Within r2SCAN+rVV10, C10H14Cd2Cl4CuN4O8 [P-1] is found to have a μ_0M_s of 0.023 T.